Simulation summary

crystal  case  method  remark  result
normal Si–N bond at the polar-face nitrided SiO₂/4H-SiC interfaces  1.6 Å into the amorphous SiO2 from interface 1, the Si face, (0001), of 4H-SiC against nitrided SiO2, total charge 0, reaction: Si-N + H2 → Si-H + H-N  HISS  one path at one site in one model; may include a change elsewhere in the stack; not checked against measurements  energy of the initial state relative to the neutral site alone and H2 in the gas 0.03 eV; energy of the transition state relative to the neutral site alone and H2 in the gas 2.37 eV; energy of the final state relative to the neutral site alone and H2 in the gas 0.81 eV
oxygen vacancy near the a-Y₂O₃/a-SiO₂ interface  0.7 Å into the amorphous Y2O3 from interface 1, total charge 0, reaction: the O vacancy + H2 → 2 H on its cations  r²SCAN  one path at one site in one model; the H2 is bound to the site; the start is hardly a minimum; not checked against measurements  energy of the initial state relative to the neutral site alone and H2 in the gas 0.79 eV
an O vacancy near the interface of SiO2 on the polar faces of GaN  5.5 Å into the amorphous SiO2 from interface 2, the N face, (000-1), of GaN against SiO2, total charge 0, reaction: Si-Si + H2 → Si-H + H-Si  r²SCAN+rVV10  one path at one site in one model; may include a change elsewhere in the stack; not checked against measurements  energy of the initial state relative to the neutral site alone and H2 in the gas -0.16 eV; energy of the transition state relative to the neutral site alone and H2 in the gas 1.73 eV; energy of the final state relative to the neutral site alone and H2 in the gas -1.47 eV